formula	system	functional	remark	segregation energy ΔE_seg from a bulk Cu substitutional site (negative if bound) [eV]
Rh solute atom at the [001] symmetric tilt Σ5 (310) grain boundary in face-centred cubic Cu	solute on the Cu site 3.3 Å away from the interface plane, boundary area of 0.81 nm² per solute atom	DFT (r2SCAN)	this method missed its lab check	0.02